Calculated properties

| Formula | Symmetry | Case | Functional | Remark | Harmonic mean of the directional hole effective masses [m0] |
|---|---|---|---|---|---|
| AlIn₃P₃Sb | No. 39 | - | DFT-PBEsol | doubtful: the gap is so narrow that the bands may be inverted | 0.361 |
| MoW3O12 | Im-3m | - | DFT-r2SCAN | doubtful | 1.818 |
| potassium tellurite | No. 147 | - | DFT-PBE | - | 2.139 |
| MoSeTe | P-3m1 | sheet, 2 layers | r2SCAN+D3(BJ) | doubtful | 0.701 |